DFT results

At the DFT-PBEsol level, InGa₂N₃ [C222₁] shows an energy relative to the ordered I-4m2 structure of -9.173 meV/atom.

According to DFT-PBEsol, Ga3PSb2 [C222] (remark: doubtful: it includes the strain energy of another functional's geometry) has an energy relative to the ordered I-4m2 structure of -6.932 meV/atom.

According to SevenNet-l3i5 (machine-learned potential), In₃Sb₂As [C222] has an energy relative to the ordered I-4m2 structure of -3.304 meV/atom.

According to Stillinger-Weber (force field), Hg3SeTe2 [C222] has an energy relative to the ordered I-4m2 structure of -1.116 meV/atom.

At the hybrid DFT (HSE06) level, In₂AlAs₃ [C222] (remark: doubtful: it includes the strain energy of another functional's geometry) shows an energy relative to the ordered I-4m2 structure of -4.489 meV/atom.

At the hybrid DFT (HSE06) level, InGa₂As₃ [C222] (remark: doubtful: it includes the strain energy of another functional's geometry) shows an energy relative to the ordered I-4m2 structure of -0.640 meV/atom.

According to SCAN, In₂AlSb₃ [C222₁] (remark: doubtful: it includes the strain energy of another functional's geometry) has an energy relative to the ordered I-4m2 structure of -5.200 meV/atom.

At the PET-OMAD-S (machine-learned potential) level, Al₂BP₃ [C222₁] (C2 order) shows an energy relative to the ordered I-4m2 structure of -76.18 meV/atom.

At the SCAN level, In3PAs2 [C2221] (remark: doubtful: it includes the strain energy of another functional's geometry) shows an energy relative to the ordered I-4m2 structure of -2.331 meV/atom.

According to RPBE+D3, Ga₃As₂Sb [F222] (Imm2 order) (remark: doubtful: it includes the strain energy of another functional's geometry) has an energy relative to the ordered I-4m2 structure of -0.010 meV/atom.